Calculated properties

Compound	Symmetry	Theory	Remark	ΔH_mix relative to SiSn (Fm-3m) and SiGe (Fm-3m) [meV/atom]
Si4Sn3Ge	Pm-3m	r2SCAN	doubtful: the cell and its end members may not have kept one structure	36.57
Si2SnGe	P4/mmm	r2SCAN	doubtful	53.27